DFT results

Ga₈Te₂Se₃S₃ (P3m1); MACE-MPA-0+D3(BJ) (machine-learned potential); bulk modulus K: 34 GPa